Calculated properties

crystal, system, functional, remark, reaction free energy at 25 °C [kJ/mol]
reaction HF + Zn(OH)(OSn(OH)3)(H2O)2 → Sn(OH)4 + ZnF(OH)(H2O)2 in water, "undissociated solutes at 1 mol L⁻¹ in pure water, no explicit solvent molecules", PBE0-D3(BJ)/SMD//B3LYP-D4, checked against only a few measurements; the continuum hydrates HF too weakly, -50.2